Simulation summary

BaSr$_2$ZrAl$_2$O$_9$ (P-3m1, no. 164) was studied in MACE-MPA-0 (machine-learned potential), where its elastic stiffness constant C$_{44}$ equals 68.89 GPa, its highest zone-center phonon frequency of the computed cell equals 704.4 1/cm, its ΔH$_{mix}$ relative to Sr$_3$ZrAl$_2$O$_9$ (P-3m1) and Ba$_3$ZrAl$_2$O$_9$ (P-3m1) equals 7.036 meV per atom, its ν$_H$ equals 0.300, its polycrystalline longitudinal elastic wave velocity v$_l$ equals 6.686 km s⁻¹ and its polycrystalline shear wave velocity equals 3.574 km s⁻¹. YPt2Zn (P4/mmm) was studied in PET-OMat-S (machine-learned potential), where its elastic stiffness constant C$_{44}$ equals 27.36 GPa, its ν$_H$ equals 0.402, its polycrystalline longitudinal elastic wave velocity v$_l$ equals 3.545 km s⁻¹, its polycrystalline shear wave velocity equals 1.437 km s⁻¹ and its Debye temperature from elastic constants equals 185.1 K. Within DFT (PBEsol), SrGa$_2$P$_2$ (P6$_3$/mmc, no. 194) is found to have an elastic stiffness constant C$_{44}$ of 46.64 GPa, a ν$_H$ of 0.215, a polycrystalline longitudinal elastic wave velocity v$_l$ of 5.402 km s⁻¹, a polycrystalline shear wave velocity of 3.255 km s⁻¹ and a Debye temperature from elastic constants of 383.0 K. Within SevenNet-l3i5 (machine-learned potential), SrPtZn (P6$_3$/mmc, no. 194) is found to have an elastic stiffness constant C$_{44}$ of 22.17 GPa, a ν$_H$ of 0.378, a polycrystalline longitudinal elastic wave velocity v$_l$ of 3.162 km s⁻¹, a polycrystalline shear wave velocity of 1.401 km s⁻¹ and a Debye temperature from elastic constants of 163.7 K.